Calculated properties

PET-OMat, harmonic, on a structure that the potential relaxed and DFT didn't run on Co4Si3 in Pnma finished: minimum optical mode frequency at Γ from a machine-learning force field (MLFF, imaginary modes negative) = 44 1/cm, maximum phonon frequency at Γ from a machine-learned interatomic potential (no NAC) = 403 1/cm, lowest phonon frequency at cell-doubling wavevectors from a machine-learning potential (negative if imaginary) = 25 1/cm, MLIP minimum phonon frequency ω_min (negative if imaginary, otherwise 0) = 0 1/cm, MLIP maximum phonon frequency = 411 1/cm, average phonon frequency from a machine-learning interatomic potential = 244 1/cm
a learned potential, harmonic, on a structure that the potential relaxed and DFT didn't run on ScTa3 in P4/nmm finished: minimum optical mode frequency at Γ from a machine-learning force field (MLFF, imaginary modes negative) = 5 1/cm, maximum phonon frequency at Γ from a machine-learned interatomic potential (no NAC) = 218 1/cm, lowest phonon frequency at cell-doubling wavevectors from a machine-learning potential (negative if imaginary) = -39 1/cm, MLIP minimum phonon frequency ω_min (negative if imaginary, otherwise 0) = -39 1/cm, MLIP maximum phonon frequency = 224 1/cm
PET-MAD, harmonic, on a structure that the potential relaxed and DFT didn't run on ordered Ge0.4Si0.6Se in C222 finished: minimum optical mode frequency at Γ from a machine-learning force field (MLFF, imaginary modes negative) = -9 1/cm, maximum phonon frequency at Γ from a machine-learned interatomic potential (no NAC) = 528 1/cm, lowest phonon frequency at cell-doubling wavevectors from a machine-learning potential (negative if imaginary) = -9 1/cm, MLIP maximum phonon frequency = 528 1/cm
PET-MAD, harmonic, on a structure that the potential relaxed and DFT didn't run on La3MoAs5 in P21/c finished: minimum optical mode frequency at Γ from a machine-learning force field (MLFF, imaginary modes negative) = 11 1/cm, maximum phonon frequency at Γ from a machine-learned interatomic potential (no NAC) = 312 1/cm, lowest phonon frequency at cell-doubling wavevectors from a machine-learning potential (negative if imaginary) = 4 1/cm, MLIP minimum phonon frequency ω_min (negative if imaginary, otherwise 0) = 0 1/cm, MLIP maximum phonon frequency = 312 1/cm, average phonon frequency from a machine-learning interatomic potential = 140 1/cm
PET-MAD, harmonic, on a structure that the potential relaxed and DFT didn't run on Ta4SnAs5 in Cm finished: minimum optical mode frequency at Γ from a machine-learning force field (MLFF, imaginary modes negative) = 6 1/cm, maximum phonon frequency at Γ from a machine-learned interatomic potential (no NAC) = 267 1/cm, lowest phonon frequency at cell-doubling wavevectors from a machine-learning potential (negative if imaginary) = -28 1/cm, MLIP minimum phonon frequency ω_min (negative if imaginary, otherwise 0) = -28 1/cm, MLIP maximum phonon frequency = 267 1/cm
PET-MAD, harmonic, on a structure that the potential relaxed and DFT didn't run on Tl5Si2 in P-3m1 finished: minimum optical mode frequency at Γ from a machine-learning force field (MLFF, imaginary modes negative) = 1 1/cm, maximum phonon frequency at Γ from a machine-learned interatomic potential (no NAC) = 538 1/cm, lowest phonon frequency at cell-doubling wavevectors from a machine-learning potential (negative if imaginary) = -17 1/cm, MLIP minimum phonon frequency ω_min (negative if imaginary, otherwise 0) = -17 1/cm, MLIP maximum phonon frequency = 538 1/cm
a learned potential, harmonic, on a structure that the potential relaxed and DFT didn't run on RbLi3TiS4 in P-43m finished: minimum optical mode frequency at Γ from a machine-learning force field (MLFF, imaginary modes negative) = 94 1/cm, maximum phonon frequency at Γ from a machine-learned interatomic potential (no NAC) = 493 1/cm, lowest phonon frequency at cell-doubling wavevectors from a machine-learning potential (negative if imaginary) = -9 1/cm, MLIP maximum phonon frequency = 514 1/cm
PET-MAD, harmonic, on a structure that the potential relaxed and DFT didn't run on LaTiVO6 in P-1 finished: minimum optical mode frequency at Γ from a machine-learning force field (MLFF, imaginary modes negative) = 24 1/cm, maximum phonon frequency at Γ from a machine-learned interatomic potential (no NAC) = 881 1/cm, lowest phonon frequency at cell-doubling wavevectors from a machine-learning potential (negative if imaginary) = -16 1/cm, MLIP minimum phonon frequency ω_min (negative if imaginary, otherwise 0) = -16 1/cm, MLIP maximum phonon frequency = 973 1/cm
PET-OMat, harmonic, on a structure that the potential relaxed and DFT didn't run on BaNi2SiO6 in R-3m finished: minimum optical mode frequency at Γ from a machine-learning force field (MLFF, imaginary modes negative) = 39 1/cm, maximum phonon frequency at Γ from a machine-learned interatomic potential (no NAC) = 961 1/cm, lowest phonon frequency at cell-doubling wavevectors from a machine-learning potential (negative if imaginary) = -86 1/cm, MLIP minimum phonon frequency ω_min (negative if imaginary, otherwise 0) = -86 1/cm, MLIP maximum phonon frequency = 961 1/cm
PET-OMat, harmonic, on a structure that the potential relaxed and DFT didn't run on Zn3NiTe5 in P3 finished: minimum optical mode frequency at Γ from a machine-learning force field (MLFF, imaginary modes negative) = 8 1/cm, maximum phonon frequency at Γ from a machine-learned interatomic potential (no NAC) = 239 1/cm, lowest phonon frequency at cell-doubling wavevectors from a machine-learning potential (negative if imaginary) = 4 1/cm, MLIP minimum phonon frequency ω_min (negative if imaginary, otherwise 0) = 0 1/cm, MLIP maximum phonon frequency = 239 1/cm, average phonon frequency from a machine-learning interatomic potential = 118 1/cm
PET-MAD, harmonic, on a structure that the potential relaxed and DFT didn't run on ZrRuP2 in Pnma finished: minimum optical mode frequency at Γ from a machine-learning force field (MLFF, imaginary modes negative) = 98 1/cm, maximum phonon frequency at Γ from a machine-learned interatomic potential (no NAC) = 449 1/cm, lowest phonon frequency at cell-doubling wavevectors from a machine-learning potential (negative if imaginary) = 58 1/cm, MLIP minimum phonon frequency ω_min (negative if imaginary, otherwise 0) = 0 1/cm, MLIP maximum phonon frequency = 449 1/cm, average phonon frequency from a machine-learning interatomic potential = 260 1/cm
PET-MAD, harmonic, on a structure that the potential relaxed and DFT didn't run on ZrNbAl in P63/mmc finished: minimum optical mode frequency at Γ from a machine-learning force field (MLFF, imaginary modes negative) = 88 1/cm, maximum phonon frequency at Γ from a machine-learned interatomic potential (no NAC) = 357 1/cm, lowest phonon frequency at cell-doubling wavevectors from a machine-learning potential (negative if imaginary) = 73 1/cm, MLIP minimum phonon frequency ω_min (negative if imaginary, otherwise 0) = 0 1/cm, MLIP maximum phonon frequency = 357 1/cm, average phonon frequency from a machine-learning interatomic potential = 202 1/cm
PET-OMat, harmonic, on a structure that the potential relaxed and DFT didn't run on Er2Al3N5 in Pmn21 finished: minimum optical mode frequency at Γ from a machine-learning force field (MLFF, imaginary modes negative) = 24 1/cm, maximum phonon frequency at Γ from a machine-learned interatomic potential (no NAC) = 848 1/cm, lowest phonon frequency at cell-doubling wavevectors from a machine-learning potential (negative if imaginary) = 10 1/cm, MLIP minimum phonon frequency ω_min (negative if imaginary, otherwise 0) = 0 1/cm, MLIP maximum phonon frequency = 848 1/cm, average phonon frequency from a machine-learning interatomic potential = 407 1/cm
PET-OMat, harmonic, on a structure that the potential relaxed and DFT didn't run on CuSc2O4 in P4/ncc finished: minimum optical mode frequency at Γ from a machine-learning force field (MLFF, imaginary modes negative) = 113 1/cm, maximum phonon frequency at Γ from a machine-learned interatomic potential (no NAC) = 605 1/cm, lowest phonon frequency at cell-doubling wavevectors from a machine-learning potential (negative if imaginary) = 77 1/cm, MLIP minimum phonon frequency ω_min (negative if imaginary, otherwise 0) = 0 1/cm, MLIP maximum phonon frequency = 606 1/cm, average phonon frequency from a machine-learning interatomic potential = 335 1/cm
PET-MAD, harmonic, on a structure that the potential relaxed and DFT didn't run on AuGeNbO5 in P3 finished: minimum optical mode frequency at Γ from a machine-learning force field (MLFF, imaginary modes negative) = 66 1/cm, maximum phonon frequency at Γ from a machine-learned interatomic potential (no NAC) = 908 1/cm, lowest phonon frequency at cell-doubling wavevectors from a machine-learning potential (negative if imaginary) = 30 1/cm, MLIP minimum phonon frequency ω_min (negative if imaginary, otherwise 0) = 0 1/cm, MLIP maximum phonon frequency = 908 1/cm, average phonon frequency from a machine-learning interatomic potential = 357 1/cm
a learned potential, harmonic, on a structure that the potential relaxed and DFT didn't run on LiZr2S3 in P31 finished: minimum optical mode frequency at Γ from a machine-learning force field (MLFF, imaginary modes negative) = 69 1/cm, maximum phonon frequency at Γ from a machine-learned interatomic potential (no NAC) = 408 1/cm, lowest phonon frequency at cell-doubling wavevectors from a machine-learning potential (negative if imaginary) = 36 1/cm, MLIP minimum phonon frequency ω_min (negative if imaginary, otherwise 0) = 0 1/cm, MLIP maximum phonon frequency = 411 1/cm, average phonon frequency from a machine-learning interatomic potential = 255 1/cm
a learned potential, harmonic, on a structure that the potential relaxed and DFT didn't run on CoAgAs in P21/c finished: minimum optical mode frequency at Γ from a machine-learning force field (MLFF, imaginary modes negative) = 15 1/cm, maximum phonon frequency at Γ from a machine-learned interatomic potential (no NAC) = 332 1/cm, lowest phonon frequency at cell-doubling wavevectors from a machine-learning potential (negative if imaginary) = 8 1/cm, MLIP minimum phonon frequency ω_min (negative if imaginary, otherwise 0) = 0 1/cm, MLIP maximum phonon frequency = 332 1/cm, average phonon frequency from a machine-learning interatomic potential = 171 1/cm
PET-MAD, harmonic, on a structure that the potential relaxed and DFT didn't run on PdHf2O6 in P321 finished: minimum optical mode frequency at Γ from a machine-learning force field (MLFF, imaginary modes negative) = 84 1/cm, maximum phonon frequency at Γ from a machine-learned interatomic potential (no NAC) = 747 1/cm, lowest phonon frequency at cell-doubling wavevectors from a machine-learning potential (negative if imaginary) = 58 1/cm, MLIP minimum phonon frequency ω_min (negative if imaginary, otherwise 0) = 0 1/cm, MLIP maximum phonon frequency = 769 1/cm, average phonon frequency from a machine-learning interatomic potential = 367 1/cm
PET-MAD, harmonic, on a structure that the potential relaxed and DFT didn't run on BaZn3O4 in Pmn21 finished: minimum optical mode frequency at Γ from a machine-learning force field (MLFF, imaginary modes negative) = 68 1/cm, maximum phonon frequency at Γ from a machine-learned interatomic potential (no NAC) = 589 1/cm, lowest phonon frequency at cell-doubling wavevectors from a machine-learning potential (negative if imaginary) = 26 1/cm, MLIP minimum phonon frequency ω_min (negative if imaginary, otherwise 0) = 0 1/cm, MLIP maximum phonon frequency = 592 1/cm, average phonon frequency from a machine-learning interatomic potential = 284 1/cm
PET-OMat, harmonic, on a structure that the potential relaxed and DFT didn't run on BaLa5Ga3 in P4 finished: minimum optical mode frequency at Γ from a machine-learning force field (MLFF, imaginary modes negative) = -21 1/cm, maximum phonon frequency at Γ from a machine-learned interatomic potential (no NAC) = 169 1/cm, lowest phonon frequency at cell-doubling wavevectors from a machine-learning potential (negative if imaginary) = -21 1/cm, MLIP minimum phonon frequency ω_min (negative if imaginary, otherwise 0) = -21 1/cm, MLIP maximum phonon frequency = 169 1/cm
PET-OMat, harmonic, on a structure that the potential relaxed and DFT didn't run on Nb2FeCo in P2/c finished: minimum optical mode frequency at Γ from a machine-learning force field (MLFF, imaginary modes negative) = 7 1/cm, maximum phonon frequency at Γ from a machine-learned interatomic potential (no NAC) = 292 1/cm, lowest phonon frequency at cell-doubling wavevectors from a machine-learning potential (negative if imaginary) = 2 1/cm, MLIP minimum phonon frequency ω_min (negative if imaginary, otherwise 0) = 0 1/cm, MLIP maximum phonon frequency = 294 1/cm, average phonon frequency from a machine-learning interatomic potential = 174 1/cm